Computed values

1. orthorhombic CsNa₂As (space group Pmmn, orthorhombic): HSE06 theoretical minimum direct energy gap 0.84 eV, theoretical Eg (with SOC) 0.75 eV
2. monoclinic BaGa₄Se₇ (space group Pc, monoclinic): r2SCAN+rVV10 theoretical minimum direct energy gap 2.12 eV [expt.: band gap = 2.64 eV]
3. monoclinic Tl₄SiS₄ (space group Cc, monoclinic): HSE06 theoretical minimum direct energy gap 2.68 eV, theoretical Eg (with SOC) 2.19 eV, theoretical Eg^dir (with SOC) 2.48 eV [expt.: Tl4SiS4 (phase not stated): band gap = 2.2 eV]
4. rhombohedral ScCrN₂ (space group R3̄m, rhombohedral): HSE06 theoretical minimum direct energy gap 2.51 eV
5. triclinic Li₂SrIrF₈ (space group P1̄, triclinic): HSE06 theoretical minimum direct energy gap 2.53 eV
6. rhombohedral LuNb₆Cl₁₈ (space group R3̄, rhombohedral): HSE06 theoretical minimum direct energy gap 1.40 eV
7. tetragonal Na₅ICl₄ (space group I4/m, tetragonal): HSE06 theoretical minimum direct energy gap 5.74 eV, theoretical Eg (with SOC) 5.49 eV, theoretical Eg^dir (with SOC) 5.49 eV
8. orthorhombic Na₃PO₄ (space group Pmn2₁, orthorhombic): HSE06 theoretical minimum direct energy gap 5.80 eV, theoretical Eg (with SOC) 5.78 eV
9. trigonal CsKHgF₆ (space group P3m1, trigonal): HSE06 theoretical minimum direct energy gap 2.57 eV, theoretical Eg (with SOC) 2.46 eV
10. Gd3ONTe2 (space group Pnma): HSE06 theoretical minimum direct energy gap 1.69 eV, theoretical Eg (with SOC) 1.62 eV
11. orthorhombic Y₃O₄Br (space group Cmcm, orthorhombic): GW (G0W0@r2SCAN) theoretical minimum direct energy gap 6.35 eV, QP weight at the VBM 0.77, Z(CBM) 0.85, theoretical Eg (with SOC) 6.35 eV, theoretical Eg^dir (with SOC) 6.35 eV
12. RaGaH5 (space group P21): HSE06 theoretical minimum direct energy gap 4.75 eV, theoretical Eg (with SOC) 4.41 eV, theoretical Eg^dir (with SOC) 4.73 eV
13. monoclinic C₁₈H₂₂N₂O₆ (space group C2, monoclinic): HSE06 theoretical minimum direct energy gap 2.52 eV, theoretical Eg (with SOC) 2.41 eV
14. A-type Dy₂O₃: r²SCAN (remark: 4f levels left out) theoretical minimum direct energy gap 5.11 eV [expt.: Dy2O3 (Ia-3): band gap = 4.8 eV]
15. hexagonal Nd₃CoAlS₇ (space group P6₃, hexagonal): r²SCAN (remark: 4f levels left out) theoretical minimum direct energy gap 0.79 eV
16. Ba2CeFe2O6 (space group R-3m): HSE06 theoretical minimum direct energy gap 2.48 eV
17. monoclinic C₆H₃Cl₂OTl (space group P2₁/c, monoclinic): HSE06 theoretical minimum direct energy gap 3.93 eV, theoretical Eg (with SOC) 3.58 eV, theoretical Eg^dir (with SOC) 3.73 eV
18. Rb3Pm2SmS6 (space group C2/m): HSE06 (remark: 4f levels left out) theoretical minimum direct energy gap 3.46 eV
19. CsP4H7 (space group P1): HSE06 theoretical minimum direct energy gap 2.99 eV, theoretical Eg (with SOC) 2.79 eV
20. Th2Se5 (space group Pbcn): HSE06 theoretical minimum direct energy gap 1.39 eV, theoretical Eg (with SOC) 1.35 eV, theoretical Eg^dir (with SOC) 1.40 eV
21. orthorhombic Sr₂CuUS₅ (space group Cmc2₁, orthorhombic): HSE06 theoretical minimum direct energy gap 1.16 eV
22. monoclinic Na₂SnSe₃ (space group P2₁/c, monoclinic): HSE06 theoretical minimum direct energy gap 2.30 eV, theoretical Eg (with SOC) 2.23 eV, theoretical Eg^dir (with SOC) 2.23 eV
23. monoclinic CsTi₃Si₂O(PO₄)₆ (space group C2/c, monoclinic): HSE06 theoretical minimum direct energy gap 1.49 eV
24. Na3Ir2O6 (space group R-3): HSE06 theoretical minimum direct energy gap 1.07 eV